Calculated properties

Formula & Space group & System & Method & Workfunction [eV] \\
\hline
Y2Co3Si5 & Ibam & (110) surface, ending in Si over 2 Co & r²SCAN & 4.72 \\
YIrSi$_3$ (yttrium iridium silicide) & I4mm, No. 107 & (001) surface plane, terminated by Ir over 2 Si & r²SCAN & 4.60 \\
TiCoGe (titanium cobalt germanide) & P$\bar{6}$2m, No. 189 & (0001) surface plane, terminated by Co$_3$Ge$_2$ over Ti$_3$Ge & r²SCAN & 4.77 \\
Co$_{13}$Ir$_2$ intermetallic & P$\bar{1}$, No. 2 & (1$\bar{2}$1) surface plane, terminated by Co$_{13}$Ir$_2$ over Co$_{13}$Ir$_2$ & r²SCAN & 5.13 \\
Nb15MoO41 & C2 & (001) surface, ending in O over Nb and O & r²SCAN & 6.17 \\
SrTiPt2Al & I-4m2 & (101) surface, ending in half a plane of Sr over Al & r²SCAN & 2.80 \\
ScPd$_2$Zn$_2$ intermetallic & C2/m, No. 12 & (100) surface plane, terminated by half a layer of Sc over Pd & r²SCAN & 3.27 \\
Sr$_2$Cr$_3$As$_2$O$_2$ & I4/mmm, No. 139 & (116) surface plane, terminated by half a layer of Sr$_2$O$_2$ over Cr$_{2.5}$As$_2$ (out of Cr$_3$As$_2$) and Sr$_2$O$_2$ & r²SCAN & 3.14 \\
ZrFeP (zirconium iron phosphide) & Pnma, No. 62 & (100) surface plane, terminated by half a layer of Zr over Fe & r²SCAN & 3.67 \\
cubic TiS2 & Fd-3m & (100) surface, ending in TiS2 over TiS2 & r²SCAN & 5.98 \\
HoCd intermetallic & Pm$\bar{3}$m, No. 221 & (111) surface plane, terminated by Cd over Ho & r²SCAN & 3.75 \\
La5Ir4Sn10 & P4/mbm & (210) surface, ending in IrSn (out of LaIr2Sn2) over La (out of LaSn) and LaSn2 & r²SCAN & 3.59 \\
AgSn$_2$Sb$_3$ (silver tin antimonide) & Cc, No. 9 & (11$\bar{1}$) surface plane, terminated by AgSn over 2 Sb & r²SCAN+rVV10 & 4.64 \\
HfV$_2$ intermetallic & I4$_1$22, No. 98 & (110) surface plane, terminated by 2 V over Hf & r²SCAN & 3.65 \\
YHg$_2$ intermetallic & P6/mmm, No. 191 & (10$\bar{1}$1) surface plane, terminated by Hg over Y & r²SCAN & 3.69 \\
Ti$_4$NiIr$_3$ intermetallic & I4/mmm, No. 139 & (101) surface plane, terminated by Ni over Ti & r²SCAN & 4.07 \\
Zr$_8$ON$_2$ & C2/m, No. 12 & (001) surface plane, terminated by Zr$_4$N over Zr$_4$N & r²SCAN & 4.02 \\
Y$_3$CoSi$_3$ (yttrium cobalt silicide) & C2/m, No. 12 & (20$\bar{1}$) surface plane, terminated by Y over Y and YSi & r²SCAN & 2.51 \\
YPdAu2 & Pmmn & (100) surface, ending in YPdAu2 over YPdAu2 & r²SCAN & 3.99 \\
Hf2NiRuSb2 & I-42d & (101) surface, ending in HfSb over Ru, HfSb and Ru & r²SCAN & 4.18 \\
CoNiAl$_2$ intermetallic & P4/mmm, No. 123 & (100) surface plane, terminated by CoNi over 2 Al & r²SCAN & 4.50 \\
Hf3TaN & Pm-3m & (110) surface, ending in half a plane of Hf over HfTaN & r²SCAN & 3.17 \\
Ca$_{19}$Ag$_8$N$_7$ (calcium silver nitride) & Fm$\bar{3}$m, No. 225 & (111) surface plane, terminated by Ca$_6$Ag$_3$ over 3 N & r²SCAN & 3.28 \\
MnNiP & P-62m & (10-10) surface, ending in Mn over P & r²SCAN & 4.22 \\